Calculated properties

r2SCAN+D4 gives a sheet of In3GaSe3S (Cm) (1 layer) (remark: doubtful) a CBM depth below vacuum of 4.3 eV.
r2SCAN meta-GGA predicts that a V_W^{0} center in WGeSi (C2/m) (36-atom cell) has a mean density of states in a window of roughly ±0.4 eV centred on EF of 0.153 states/eV per atom.
PBE+D3(BJ) gives a P_Se center (site 2 of 4) in 4Hc-TaSe2 (P6_3mc) (1 in 24) a substitutional energy of 1.2 eV.
r2SCAN meta-GGA predicts that the (11-20) surface of SnSi3 (R3m) (4.1 Å film, hydrogen-capped) has an ionization potential (IP) of 5.2 eV.
DFT (PBEsol) gives a V_W^{0} center in sanmartinite (WZnO4) (24-atom cell) (remark: doubtful) a largest local magnetic moment (spin contribution) of 0.753 Bohr magnetons.
SevenNet-0 (machine-learned potential) gives Al2Sc3N5 (C2/m) an E_f of -1.6 eV per atom.
PET-MAD-S 1.6 (machine-learned potential) gives a (11-20) slab of CuPt-type GaInP2 (8.0 Å film) a γ_surf of 0.7 J/m^2.
r2SCAN+rVV10 predicts that a (001) slab of NiPdGeSi (P2_1) (11.1 Å film) has a mean density of states in a window of roughly ±0.2 eV centred on EF of 0.445 states/eV per atom.
revPBE+D3 gives a (11-20) slab of InGa2AsSb2 (P3m1) (6.5 Å film) a CBM depth below vacuum of 4.3 eV.
r2SCAN+D3(BJ) predicts that a (001) slab of monoclinic Ag2Te (11.6 Å film) has an ionization potential (IP) of 4.2 eV.
DFT (PBE) gives AlIn3Ga2N6 (P1) a crystallographic density Dx of 6.085 g/cm^3, a ⟨dNN⟩ of 1.992 Å, a cell parameter a of 5.464 Å, a unit cell dimension b of 5.854 Å, a c-axis lattice parameter of 5.856 Å and an average bond length from In to its 4 closest atoms of 2.179 Å.
DFT-LDA gives a (101) slab of L10 AlTi (4.6 Å film) a work function Φ of 4.5 eV.